DFT results

* BBaS4Sc (P2_1/m): DFT (r2SCAN) b-axis hole mass mh,b 0.36 m0, hole mass 17° off the ab-plane normal 2.9 m0, valence-band hole effective mass at an angle of 17° to a 6.4 m0
* Cl3FK2Mg (Immm): DFT (r2SCAN) hole eff. mass (a direction) 0.92 m0, b-axis hole mass mh,b 6.2 m0, mh* (∥ c) 10 m0
* BiF6HgRb (P312): DFT (r2SCAN) hole effective mass in the ab plane 6.3 m0
* C3H10CdNO7P (Cc): r²SCAN+rVV10 mh* normal to the bc plane 3.9 m0, b-axis hole mass mh,b 18 m0, mh* (∥ c) 38 m0
* LiN3·H2O (P6_3/mcm): DFT (r2SCAN) hole effective mass in the ab plane 3.6 m0, mh* (∥ c) 1.2 m0
* Ba5Ga6O14 (Cmc2_1): DFT (r2SCAN) mh* (∥ c) 7.1 m0, b-axis hole mass mh,b 14 m0, hole eff. mass (a direction) 15 m0
* K4Tl3ScO8 (R-3m): DFT (r2SCAN) hole effective mass in the ab plane 1.6 m0, mh* (∥ c) 4.1 m0
* Cl6GaNaTh (P4_2nm): r²SCAN+rVV10 hole effective mass in the ab plane 1.9 m0
* Au2BaGeS4 (I222): r²SCAN+rVV10 b-axis hole mass mh,b 0.32 m0, mh* (∥ c) 0.48 m0, hole eff. mass (a direction) 1.6 m0
* K3Ca2HgF9 (P-3m1): DFT (r2SCAN) hole effective mass in the ab plane 12 m0, mh* (∥ c) 16 m0
* Ba2O6PuSc (P-1): DFT (r2SCAN) hole band mass in a direction inclined at 17° to [001] 2.5 m0, mh* at 13° from [01−1] 2.7 m0
* CrMo2O8Rb (P-3m1): r²SCAN+U hole effective mass in the ab plane 3.3 m0
* O12Tc2Y5 (C2/m): DFT (r2SCAN) valence-band hole effective mass at an angle of 2° to a 2.2 m0, b-axis hole mass mh,b 9.1 m0, hole mass 2° off the ab-plane normal 12 m0
* Rb2TiBr5Cl (I4mm): r²SCAN+rVV10 hole effective mass in the ab plane 1.0 m0, mh* (∥ c) 4.1 m0
* La2MgO6V (P2_1/c): r²SCAN+U mh* (25° from a*) 7.8 m0, b-axis hole mass mh,b 8.3 m0, mh* at 5° from [10−1] 31 m0
* LuCl3 (C2/m): r²SCAN+rVV10 hole mass 3° off the ab-plane normal 0.80 m0, valence-band hole effective mass at an angle of 3° to a 4.2 m0, b-axis hole mass mh,b 4.9 m0
* C10H20O2 (P2_1): r²SCAN+rVV10 b-axis hole mass mh,b 19 m0, valence-band hole effective mass at an angle of 4° to a 21 m0
* Br4CoCsLi (P2_1/m): r²SCAN+U+rVV10 b-axis hole mass mh,b 0.63 m0, hole eff. mass (a direction) 17 m0
* Au2BaS4Sn (C222_1): r²SCAN+rVV10 mh* (∥ c) 0.35 m0, b-axis hole mass mh,b 0.52 m0, hole eff. mass (a direction) 0.99 m0
* Ca2GaO6Ru (P2_1/c): DFT (r2SCAN) hole mass 7° off the ab-plane normal 1.9 m0, b-axis hole mass mh,b 2.4 m0, valence-band hole effective mass at an angle of 7° to a 2.9 m0
* Ge2PtS2Te2 (C2/m): r²SCAN+rVV10 mh* at 3° from [101] 0.22 m0, b-axis hole mass mh,b 1.2 m0, mh* at 13° from [10−1] 2.0 m0
* C2H9AsN4O4S (P-1): r²SCAN+rVV10 hole effective mass mh* at 3° from the b* axis 3.4 m0, valence-band hole effective mass at an angle of 2° to a 9.6 m0
* C14H15NO5S (Cc): r²SCAN+rVV10 mh* normal to the bc plane 1.9 m0, mh* (∥ c) 7.2 m0
* CsZnAcF6 (Imma): DFT (r2SCAN) mh* (∥ c) 1.5 m0, b-axis hole mass mh,b 2.5 m0